Computed values

| Formula | System | Functional | Remark | WBO for the Mo–phenolic O bond of the ligand | min. Mo–O(aqua) Wiberg bond order (WBO) | Maximum Mo–OH₂ Wiberg bond index |
|---|---|---|---|---|---|---|
| [Mo(C6H4O2)(H2O)4]⁺ in aqueous solution | octahedral, quartet, ligand bound by 2 phenolic O; ligand, in any protonation state: catecholate | ωB97M-V/SMD//B3LYP-D4 with no outer waters | a structure keeps a stray imaginary mode | 0.59 | 0.28 | 0.33 |